DFT results

| Crystal | System | Functional | Remark | Reaction energy per added molecule (on going from 3.30 to 4.95 per nm², negative if favourable) [eV] |
|---|---|---|---|---|
| bare tetragonal SrTiO3(001), TiO2-ended | ordered monolayer of the phosphonic acid C12H27O3P (R-PO(OH)2 → RPO3H* + H*, R = dodecyl, H* on a surface anion) | BEEF-vdW on rev-vdW-DF2 geometries | not checked against measurements; a small difference, which magnifies errors; at one density or more, a proton has passed between the heads, so the equation gives their average form | -1.0 |